- Ca2Ru2Zn [Immm]: optB88-vdW (remark: doubtful: it includes the strain energy of another functional's geometry) ΔH_f -0.16 eV/atom
- C16H22Br6F2Sb2Sn [P-1]: vdW-DF2 (remark: doubtful) electron effective mass 2.36 m_e